Simulation summary

Q: What does r2SCAN ΔSCF on r2SCAN+rVV10 geometries give for a surface Cu atom (bonded to 9 Cu, and to Ga and I of the adsorbate; level with the adsorbate-free surface's top heavy atom) beside reacted GaI3 (split into GaI (on Cu) and 2 × I (on Cu)) on clean Cu(111) surface (θ = 1.14 nm⁻²) (remark: its lab check passed, but had no case like this; other products may be lower)?
A: The core-level Cu 2p3/2 binding energy (from the Fermi level, calibrated to one measured line) is 932.79 eV, the core-level Cu 2p3/2 binding-energy shift (relative to the substrate's own line) is -0.01 eV, the initial-state part of the Cu 2p3/2 shift (relative to the substrate's own line) is -0.13 eV and the final-state (screening) part of the Cu 2p3/2 shift (relative to the substrate's own line) is 0.12 eV.